DFT results

* transition state in the aqueous cleavage of the Sn-O bond of Sn(CH3)(OH)2-OSn(OH)2CH3 (a cluster model of a tin-oxo resist) by acid hydrolysis with H3O⁺, 3 further explicit waters, etchant at 1 mol/L, hydrolysis; at this point: Sn-O breaks: B3LYP-D4/C-PCM Sn–O_LG distance (LG: leaving group) 3.179 Å, abs(ν_imag) 42 1/cm
* cubic perovskite SrTiO₃, interstitial W (Wᵢ): r2SCAN with HSE06 band edges (remark: a lower state may be missing; spin-orbit coupling matters here, and is left out; less sure for a partly filled d or f shell; the host's gap is unsure) (+3/+1) thermodynamic transition level above the valence band edge 2.92 eV, (+3/+1) thermodynamic transition level below the conduction band edge 0.41 eV